CuB2O4 in I-42d
functional: revPBE+D3
a-axis lattice constant: 11.555 angstrom
lattice parameter c: 5.656 angstrom
expt.: a = 11.528, c = 5.607 Å (tetragonal)